Simulation summary

Crystal  Space group  Case  Functional  Remark  Result
CaAl₂As₂  R3̄m, #166  +5.4% shear strain between [1-100] and [11-20]  r2SCAN-L  -  strain energy 10.60 meV atom⁻¹; shearing stress (τ) 2.712 GPa
Au₂CuAgIn₄Te₈  Amm2, #38  +1% biaxial strain in the (001) plane  N12  -  strain energy 0.830 meV atom⁻¹; mean in-plane stress σ∥ (positive = tensile) 0.457 GPa
Cs₂InBiBr₆  Fm3̄m, #225  -2% biaxial strain in the (001) plane  PET-OMat-S (machine-learned potential)  -  strain energy 3.947 meV atom⁻¹; mean in-plane stress σ∥ (positive = tensile) -0.783 GPa
BiNiO₃  R3c, #161  +1% uniaxial strain along [0001]  DFT (PBEsol)  -  strain energy 0.355 meV atom⁻¹; axial stress under uniaxial loading (tensile positive) 1.233 GPa
TaIrCo₄  F4̄3m, #216  +1.5% biaxial strain in the (001) plane  MACE-MPA-0 (machine-learned potential)  -  strain energy 6.773 meV atom⁻¹; mean in-plane stress σ∥ (positive = tensile) 5.681 GPa
Au₃InBi  P3m1, #156  +1% biaxial strain in the (0001) plane  WC  doubtful  strain energy 1.815 meV atom⁻¹
CrPt₂Cd  P4/mmm, #123  -1.2% uniaxial strain along [110]  MACE-MPA-0 (machine-learned potential)  -  strain energy 0.830 meV atom⁻¹; axial stress under uniaxial loading (tensile positive) -1.377 GPa
Mn2Fe3Ni2  I4mm  -3% biaxial strain in the (110) plane  MACE-MPA-0 (machine-learned potential)  -  strain energy 14.59 meV atom⁻¹; mean in-plane stress σ∥ (positive = tensile) -7.370 GPa
Ga₂AlN₃  P3m1, #156  +2% biaxial strain in the (0001) plane  r2SCAN meta-GGA  -  strain energy 11.94 meV atom⁻¹; mean in-plane stress σ∥ (positive = tensile) 8.527 GPa
MgGeO₃  Pbca, #61  -0.75% biaxial strain in the (001) plane  r2SCAN meta-GGA  -  strain energy 0.914 meV atom⁻¹; mean in-plane stress σ∥ (positive = tensile) -1.740 GPa
TiMoMn₄  F4̄3m, #216  +1.6% biaxial strain in the (001) plane  r2SCAN meta-GGA  -  strain energy 4.345 meV atom⁻¹; mean in-plane stress σ∥ (positive = tensile) 3.504 GPa
B2 NiMn  -  -0.5% biaxial strain in the (001) plane  MACE-MPA-0 (machine-learned potential)  -  strain energy 0.246 meV atom⁻¹; mean in-plane stress σ∥ (positive = tensile) -0.609 GPa
SiBi4Se7  P-3m1  -4.5% biaxial strain in the (0001) plane  r2SCAN+rVV10  -  strain energy 35.30 meV atom⁻¹; mean in-plane stress σ∥ (positive = tensile) -4.776 GPa
Y₃GaO₆  Cmc2₁, #36  +2.4% uniaxial strain along [100]  r2SCAN meta-GGA  -  strain energy 5.055 meV atom⁻¹; axial stress under uniaxial loading (tensile positive) 5.296 GPa
Cd₂OTe  I4̄2d, #122  +0.75% biaxial strain in the (100) plane  PET-OMAD-S (machine-learned potential)  -  strain energy 0.231 meV atom⁻¹; mean in-plane stress σ∥ (positive = tensile) 0.242 GPa
CaNiN  P4/mmm  +0.8% uniaxial strain along [001]  MACE-MPA-0 (machine-learned potential)  -  strain energy 1.343 meV atom⁻¹; axial stress under uniaxial loading (tensile positive) 3.573 GPa
CsKTeSe  P3m1, #156  +1.2% uniaxial strain along [11-20]  DFT (PBEsol)  -  strain energy 0.254 meV atom⁻¹; axial stress under uniaxial loading (tensile positive) 0.181 GPa
Cd₃In  Pm3̄m, #221  +1.6% biaxial strain in the (001) plane  DFT (PBEsol)  doubtful  strain energy 1.977 meV atom⁻¹
Mg2Cu3SbO6  R-3c  -0.8% biaxial strain in the (10-10) plane  DFT (PBEsol)  -  strain energy 1.943 meV atom⁻¹; mean in-plane stress σ∥ (positive = tensile) -2.711 GPa
BaLa₂Ir  R3̄m, #166  -0.5% biaxial strain in the (0001) plane  PET-OMat-S (machine-learned potential)  -  strain energy 0.359 meV atom⁻¹; mean in-plane stress σ∥ (positive = tensile) -0.283 GPa
HfZr₂N  Immm, #71  -0.75% biaxial strain in the (001) plane  PET-OMat-S (machine-learned potential)  -  strain energy 1.912 meV atom⁻¹; mean in-plane stress σ∥ (positive = tensile) -2.318 GPa
Cd₃HgSe₄  Pm, #6  -2.4% biaxial strain in the (100) plane  DFT (PBEsol)  -  strain energy 9.049 meV atom⁻¹; mean in-plane stress σ∥ (positive = tensile) -2.081 GPa
Pb₄Cu₄TeSSe₄  P1̄, #2  +1.2% biaxial strain in the (100) plane  DFT (PBEsol)  -  strain energy 0.790 meV atom⁻¹; mean in-plane stress σ∥ (positive = tensile) 0.482 GPa
CaCuO2  Cmmm  +1.5% biaxial strain in the (010) plane  HISS  -  strain energy 4.946 meV atom⁻¹; mean in-plane stress σ∥ (positive = tensile) 4.447 GPa
GaAl7P2As6  Pm  +1% biaxial strain in the (100) plane  PET-MAD-S 1.6+D3(BJ) (machine-learned potential)  -  strain energy 1.822 meV atom⁻¹; mean in-plane stress σ∥ (positive = tensile) 1.294 GPa
C₁₆H₂₄Cl₂N₂O₄  P1̄, #2  -2% biaxial strain in the (001) plane  r2SCAN+D3(BJ)-ATM  -  strain energy 0.582 meV atom⁻¹; mean in-plane stress σ∥ (positive = tensile) -0.585 GPa
Ti3Co5Al2  P4/mmm  -1.2% biaxial strain in the (001) plane  PET-OMat-S (machine-learned potential)  -  strain energy 2.825 meV atom⁻¹; mean in-plane stress σ∥ (positive = tensile) -2.934 GPa
Ag₅Cu₃  Amm2, #38  +0.8% uniaxial strain along [010]  DFT (PBEsol)  doubtful  strain energy 0.245 meV atom⁻¹
W₃Si₂  P4/mbm, #127  -1% biaxial strain in the (001) plane  PET-OMat-S (machine-learned potential)  -  strain energy 2.018 meV atom⁻¹; mean in-plane stress σ∥ (positive = tensile) -2.384 GPa
HfWN₂  P6̄, #174  -1.6% biaxial strain in the (10-10) plane  MACE-MPA-0 (machine-learned potential)  -  strain energy -0.972 meV atom⁻¹; mean in-plane stress σ∥ (positive = tensile) -1.371 GPa
Hg₂Be₃Se₃Te₂  Cm, #8  +2% uniaxial strain along [010]  DFT (PBEsol)  -  strain energy 1.891 meV atom⁻¹; axial stress under uniaxial loading (tensile positive) 1.306 GPa
Hg₃Zn₃Se₄Te₂  Cm, #8  -0.8% biaxial strain in the (100) plane  DFT (PBEsol)  -  strain energy 0.841 meV atom⁻¹; mean in-plane stress σ∥ (positive = tensile) -0.560 GPa